At the DFT (r2SCAN) level, an O atom (bonded to 1 In and 2 Ga; 3.22 Å from the defect) at an O vacancy (charge 0; the missing O was bonded to 2 In and 1 Ga; nearest metals In at 1.9 Å, In at 1.9 Å, Ga at 3.0 Å, In at 3.1 Å and Ga at 3.5 Å) in amorphous InGaZnO4 (remark: not checked against measurements; a learned potential made the glass; with the core hole its sign may differ) shows an initial-state O 1s core-level binding energy shift relative to the O average in the defect-free film of 0.32 eV and an O 1s binding energy shift in the initial-state approximation, relative to the same atom without the defect of -0.17 eV.